First-principles data

Compound & Space group & Functional & Result \\
\hline
RbSbS2 & R-3m & r2SCAN meta-GGA & calculated density 4.08 g cm⁻³; decomposition energy ΔE$_d$ (compound minus competing phases) 104 meV/atom; energy of cohesion 3.06 eV per atom \\
Ba$_2$Rb$_2$Te$_3$ & I2$_1$3, #199 & an optimally tuned hybrid (PBE-based) & tuned short-range Hartree–Fock exchange fraction 40.8 %; spread Ω of the Wannier function used in the optimal tuning 3.26 Å² \\
ZnAuGaO3 & R3m & r2SCAN meta-GGA & calculated density 8.77 g cm⁻³; energy of cohesion 4.12 eV per atom \\
Bi$_7$SnIn & R$\bar{3}$m, #166 & r2SCAN meta-GGA & formation enthalpy 0.04 eV per atom \\